crystal; space group; case; method; remark; result
strontium disilicide (SrSi2); P-3m1, trigonal; point defect As_Si, 1 in every 18 substituted; PET-OMAD-S (machine-learned potential); -; energy of substitution 0.13 eV
MoSeTe; P-3m1, trigonal; 2D slab, thickness of 2 layers; PBE0@PBE; -; calculated band-gap energy 1.80 eV
HgMgSe4Zn2; Pmm2, orthorhombic; -; DFT-PBE; -; compression modulus 50 GPa
ordered Sc0.5In0.5N; C2/m, monoclinic; -; PET-OMat-S (machine-learned potential); -; "G_Hill 104.2 GPa; Hill-averaged Young's modulus 261.6 GPa"
WAlAs; I4mm; -; DFT-PBEsol; -; mean atomic volume 14.9 Å³ per atom
CoFe (010); Cmmm, orthorhombic; 8.1 Å thin film; PET-OMat-S (machine-learned potential); -; E_surf 2.30 J/m2
B33 NiZr (001); Cmcm, orthorhombic; 6.1 Å thin film; DFT-PBE; -; "mean nearest-neighbour distance 2.581 Å; separation of the film's two opposite outermost atomic planes 3.877 Å; min. internuclear distance 2.570 Å"
BiSc3SeTe5; Cm, monoclinic; 2D slab, thickness of 2 layers; PBE+D3(BJ); -; cleavage energy E_cl 0.54 J/m2
AsBi2Ga2In2Sb; R3m, rhombohedral; -; PBE+D3; doubtful: it includes the strain energy of another functional's geometry; E_form -0.01 eV atom⁻¹
Cl3CsSc; Pm-3m, cubic; -; DFT-PBEsol; -; "density ρ 3.619 g/cc; mean nearest-neighbour distance 2.745 Å; unit cell dimension a 5.071 Å; mean bond length at the Cl site for 2-fold coordination 2.535 Å"
ordered In0.5Ga0.5Se; P-3m1, trigonal; -; PBEsol+D3(BJ); -; harmonic average of the effective mass of holes over crystal directions 0.112 m0
MnP-type NiSi; Pnma; (010) surface, 10.2 Å film; PW91; doubtful: it includes the strain energy of another functional's geometry; E_surf 1.80 J/m2
PdNiGe2; Pmn21; (100) surface, 5.3 Å film; DFT-PBEsol; -; "mean nearest-neighbour distance 2.354 Å; separation of the film's two opposite outermost atomic planes 3.549 Å; min. internuclear distance 2.296 Å"
CoNi3; Cmmm; neutral Ni vacancy (next to 2 Co and 10 Ni), 32-atom cell, Co-rich; DFT-r2SCAN; -; E_form 1.60 eV
Ga4PSb3; Amm2; neutral P interstitial, 32-atom cell; LAK; doubtful; "total magnetic moment per cell 0.481 μ_B; maximum local spin moment 0.100 μ_B"
A15 IrNb3; -; point defect W_Nb, 1 in every 24 substituted; rev-vdW-DF2; doubtful: it includes the strain energy of another functional's geometry; energy of substitution 0.52 eV